Calculated properties

Sc2ZrS3 (P63/mmc) / r2SCAN meta-GGA / real part of the relative permittivity at 633 nm -8.7 / ε_2 at 633 nm 9.8
Co2ErGe2 (I4/mmm) / r2SCAN meta-GGA / ε_2^inter(3 eV) 11 / ε_2^inter(5 eV) 8.8